compound & space group & case & measured & functional & remark & result \\
\hline
MgZnBe2Se3S & Pm & - & - & r2SCAN+rVV10 & - & magnetic moment per atom 0.00 μ_B/atom \\
GaAlB2O6 & C2/c & F on O's site & - & r2SCAN, against HSE06's band edges & - & depth of the donor charge transition level from the CBM 1.89 eV; depth of the deepest energy level introduced by fluorine 1.89 eV; defect acceptor level above the valence band edge 4.23 eV \\
Mn$_2$FeVN$_4$ & P4/mmm, tetragonal & - & - & r²SCAN & - & formation energy from the elements -0.57 eV atom⁻¹ \\
Sc$_5$Si$_4$ & Pnma, orthorhombic & - & - & r²SCAN & the magnetic order is undecided & magnetic moment per atom 0.15 μ_B/atom \\
ordered Fe$_3$Ge$_{0.5}$Si$_{0.5}$ & P$\bar{6}$m2, hexagonal & - & - & r²SCAN & - & magnetic moment per atom 1.85 μ_B/atom \\
LiSrCaMg$_2$AlN$_4$ & P2/m, monoclinic & - & - & an estimate of Ce³⁺'s light (r2SCAN+U ΔSCF and a learned potential's force constants) & - & estimated Stokes shift of the Ce³⁺ emission 0.21 eV; estimated FWHM of each of the two Ce³⁺ emission bands at room temperature 194 meV \\
MgPo & F-43m & (110) surface, atoms: as cut & - & r2SCAN+rVV10 & - & E$_{vac}$ − E$_{VBM}$ (semilocal DFT) 5.00 eV; semilocal EA 3.27 eV \\
orthorhombic neodymium cobaltate & - & - & - & r²SCAN & - & r2SCAN high-frequency relative permittivity 9.03 \\
ZnBe$_3$Se$_4$ & P3m1, trigonal & - & - & HSE06 & - & calculated minimum direct energy gap 3.82 eV; ρ 4.57 g/cm^3; E$_{compound}$ − E$_{competing}$ phases 45 meV/atom \\
sodium bichromate (Na$_2$Cr$_2$O$_7$) & P$\bar{1}$, triclinic & (010) facet, spin-unpolarized & - & r²SCAN & - & surface formation energy 0.22 J m⁻² \\
Na4SnS4 & P-421c & - & Na4SnS4 (tetragonal, second modification): band gap 3.25 eV & HSE06 & - & calculated E$_g$ 3.21 eV \\
KLi3Si4O10 & C2/m & - & - & r2SCAN+rVV10 & - & magnetic moment per atom 0.00 μ_B/atom \\
PdPt2Ag12Au21 & Pmmm & (101) surface & - & RPBE & - & surface formation energy 0.75 J m⁻² \\
Mg$_6$ZnAlSbTe$_7$ & Pmn2$_1$, orthorhombic & - & - & a search for surface states (r2SCAN+rVV10) & may differ on a face or cut of like energy & calculated intrusion of empty surface bands into the bulk gap 0.01 eV; calculated band gap narrowing due to occupied surface states 0.00 eV; calculated combined extension of occupied and unoccupied surface states into the gap 0.01 eV \\
Ta$_{11}$SeS$_4$ & C2/m, monoclinic & spin-unpolarized & - & r2SCAN+rVV10 & - & formation energy from the elements -0.57 eV atom⁻¹ \\
Ga$_3$Sb$_{17}$ & Cm, monoclinic & - & - & HSE06 & - & calculated E$_g$ 0.00 eV \\
Sc$_3$Ti$_2$Ge$_3$ & P6$_3$/mcm, hexagonal & - & - & r²SCAN & - & modulus of elasticity in shear 80 GPa; Young modulus 189 GPa \\
TaVO5 & P21/c & - & - & r2SCAN+U+rVV10 & - & bulk modulus B$_0$ 38 GPa \\
CaLaPt$_4$ & F$\bar{4}$3m, cubic & - & - & r²SCAN & - & modulus of elasticity in shear 61 GPa; Young modulus 161 GPa \\
AgHgVO$_4$ (113) & Fdd2, orthorhombic & - & - & r²SCAN & - & surface formation energy 0.49 J m⁻² \\
ordered Ba$_{0.75}$Sr$_{0.25}$TiO$_3$ (310) & I4mm, tetragonal & - & - & band alignment in G0W0 (on r2SCAN's bands) & a learned potential puts a cut that couldn't be used 0.13 J/m² lower & G0W0 ionization potential 6.63 eV; EA (G0W0, most stable surface) 3.08 eV \\
MgAl$_2$GeAs$_4$ & I$\bar{4}$2m, tetragonal & - & - & r2SCAN+rVV10 & - & formation energy from the elements -0.47 eV atom⁻¹ \\
CaNi$_3$ZnC & P6/mmm, hexagonal & - & - & r²SCAN & +3.09 eV and +3.68 eV on other faces & r2SCAN adsorption energy of C relative to that of O 3.08 eV \\
Ta$_3$Re$_4$Al (110) & I4/mmm, tetragonal & - & - & PBEsol & - & surface formation energy 3.67 J m⁻² \\
IrPd$_2$Sb$_3$ & Pnma, orthorhombic & - & - & r²SCAN & - & mean atomic volume 20.3 Å^3/atom \\
Rb$_{15}$In$_7$Ir$_8$O$_{30}$ & C2/m, monoclinic & - & - & r²SCAN & - & magnetic moment per atom 0.00 μ_B/atom \\
Sc$_2$BAs$_3$O$_{12}$ & P6$_3$/m, hexagonal & - & - & r²SCAN & - & magnetic moment per atom 0.00 μ_B/atom \\
Bi$_2$TeO$_6$ & P321, trigonal & - & - & r²SCAN & - & modulus of elasticity in shear 20 GPa; Young modulus 55 GPa \\
RhIrP & P42/mmc & (111) surface & - & r²SCAN & - & surface formation energy 2.10 J m⁻² \\
Sr$_3$MnTi$_4$O$_{12}$ (100) & P4$_2$/nmc, tetragonal & - & - & r2SCAN+U & may be polar & surface formation energy 1.16 J m⁻² \\
Ba$_7$Ca$_{16}$HgBr$_{48}$ & P31m, trigonal & - & - & r2SCAN0 & - & calculated E$_g$ 4.28 eV \\
LaCuAl$_3$ & I4mm, tetragonal & H interstitial & - & r²SCAN & - & E$_{bind}$ (single H interstitial) -0.11 eV; volume change on inserting one H atom 1.8 Å^3; H-induced change in net cell magnetic moment (one atom added) 0.00 μB \\